BEEF-vdW gives SbP₃ [R3m] a calculated E_gap of 0.00 eV.

PBEsol gives the (100) facet of CaZn₂AlSi [I4̄m2] (4.0 Å slab) a calculated E_gap of 0.00 eV.

HSE06 gives a Zn dopant on an Al site (Zn_Al) in HfFePtAl [F4̄3m] (1 of 8 replaced) (remark: doubtful) a substitutional energy of -1.23 eV.

PET-OMat-S (machine-learned potential) predicts that Ti₃Ru₂Pt [P4/mmm] has a bulk elastic modulus of 196 GPa.

PBEsol gives a neutral F vacancy (V_F) (next to 2 Li and 1 Mn) in Li₂MnF₅ [C2/c] (supercell size: 32 atoms) a total spin magnetic moment of the cell of 0.998 Bohr magnetons and a largest local magnetic moment (spin contribution) of 4.071 Bohr magnetons.

PBEsol predicts that DyWB₄ [Pbam] has a unit-cell edge length a of 5.983 angstrom, a unit cell dimension b of 11.59 angstrom, a unit cell dimension c of 3.563 angstrom, a crystal density of 10.48 g/cm³, a mean NN distance of 2.010 angstrom and a minimum interatomic distance of 1.759 angstrom.

HSE06 gives LuTaO4 [I41/a] a median energy of optical transitions of 10.86 eV.

r²SCAN gives the (0001) facet of BaPb₃ [R3̄m] (14.3 Å slab) a surface energy γ of 0.37 J/m^2.